Within r2SCAN meta-GGA, LaCo2AsN (Cmcm) is found to have a Fermi-level DOS projected onto La 5d orbitals (per eV per La atom) of 0.18, a Fermi-level DOS projected onto La 4f orbitals (per eV per La atom) of 0.080, a Fermi-level DOS projected onto Co 3d orbitals (per eV per Co atom) of 0.96, a Fermi-level DOS projected onto As 4s orbitals (per eV per As atom) of 0.016, a Fermi-level DOS projected onto As 4p orbitals (per eV per As atom) of 0.18 and a Fermi-level DOS projected onto N 2p orbitals (per eV per N atom) of 0.19.